DFT results

Within DFT (PBEsol), TiSi in Cmmm ((010)-plane biaxial strain: +0.5%) is found to have a longest distance from Si to its first shell of neighbours of 2.795 Å and a strain normal to the (010) plane of -0.668 %.

VW3S4Se4 in P3m1 was studied in PBE+D3(BJ), where its density equals 7.872 g/cm³, its mean distance to the nearest neighbour equals 2.435 Å, its lattice constant a equals 3.215 Å, its lattice constant c equals 24.66 Å and its mean distance from the V site to its 6 nearest neighbours equals 2.411 Å.

Ga2BP2Sb in P3m1 was studied in RPBE, where its density of states within about 0.2 eV of the Fermi level equals 0.109 states/eV per atom.

SnZrO3 in Pm-3m was studied in PBE0, where its theoretical band gap equals 3.36 eV.

When Ba0.5Sr0.5TiO3 (alloy, Pm-3m) is measured, the optical gap is 3.2 eV (film, spin-coated at 8000 rpm on Si(100), annealed 850 C, reflectance Tauc plot). BaSrTi2O6 in Fm-3m was studied in PBE+rVV10L, where its theoretical band gap equals 1.81 eV.

NaFe4V3O12 in P-1 was studied in PBE+U, where its lattice constant a equals 5.975 Å, its lattice constant b equals 6.679 Å and its lattice constant c equals 6.685 Å.

Within r2SCAN+D3(BJ), LaBiAl2O6 in P42/mcm ((001) biaxial strain, ε∥ = -3%, ε⊥ = 0) is found to have a mean electron effective mass of 0.44 m_e.

Within r2SCAN meta-GGA, cotunnite (PbCl2) in Pnma (+4.5% biaxial strain in the (001) plane, other dimensions held) is found to have a mean distance to the nearest neighbour of 2.821 Å, a shortest distance from Pb to its first shell of neighbours of 2.763 Å and a longest distance from Pb to its first shell of neighbours of 3.292 Å.

Within DFT (PBEsol), ordered Cd0.5Hg0.5Te in P-4m2 ((100)-plane biaxial strain: +2%) is found to have an energy relative to the unstrained cell of 5.165 meV/atom and a mean in-plane stress, positive in tension of 1.286 GPa.

Sn3SO6 in Cmcm (at 2 GPa) was studied in HSE06@PBE, where its theoretical smallest direct gap equals 2.963 eV.

Within DFT-LDA, GaSbTe3 in R3m is found to have a formation energy of -0.14 eV/atom.

Within DFT-LDA, MgGeN2 in P3m1 (uniaxially strained by -1.5% along [0001]) is found to have a volume of 11.6 Å³/atom.

TiWO5 in Amm2 was studied in PET-OMat-S (machine-learned potential), where its lowest optical phonon at the zone centre (negative if imaginary) equals -364.5 cm⁻¹.

Within MACE-MPA-0 (machine-learned potential), InAlAsSb in Pmm2 is found to have a volume of 29.4 Å³/atom.

TaWMo2P4 in Pmm2 ((001)-plane biaxial strain: +1.6%) was studied in r2SCAN meta-GGA, where its longest distance from Mo to its first shell of neighbours equals 2.495 Å and its strain normal to the (001) plane equals -1.226 %.

Sr2RuSnO6 in I4/m ((100) biaxial strain, ε∥ = +1%, ε⊥ = 0) was studied in DFT (PBE) (remark: not the ground state), where its theoretical band gap equals 0.00 eV.